DFT results

bare W(110) vs. a-SiO2 (4.1 OH/nm²), initial uptake of (cyclopentadienyl)tris(dimethylamido)hafnium after the inhibitor butanal (100 Pa; a full layer wherever it stays), under 10 Pa of precursor; transition-state theory on rev-vdW-DF2//r²SCAN+rVV10 (no better than guessing on published processes) (remark: this method missed its lab check on sticking probabilities; first steps on ideal surfaces, not a film's selectivity; one patch of a glass that a learned potential made; the slab has a lower form; this approach missed its lab check on selectivity; uptake on W(110) may be too low); log10 of the uptake rate ratio of W(110) to SiO2 at 150 °C: -28.3; log10 of the uptake rate ratio of W(110) to SiO2 at 250 °C: -25.0; log10 of the uptake rate ratio of W(110) to SiO2 at 350 °C: -22.7